Simulation summary

diamond cubic Si [Fd-3m], Pt on Si's site next to interstitial O, charge -1, spin 1/2, about Cs symmetry, nucleus: Si with 1 Pt at 2.29 Å and 3 Si at 2.32 to 2.40 Å, 2.29 Å from the atom with the most spin | PBEsol on HSE06 geometries (remark: not a gapped ground state in this method; sensitive to the k-mesh; rough, as it's sensitive to the k-mesh; the isotropic part lacks core polarization) | ²⁹Si a_iso 6.15 MHz | anisotropic part b of the silicon-29 hyperfine interaction (where A∥ = a + 2b) -0.19 MHz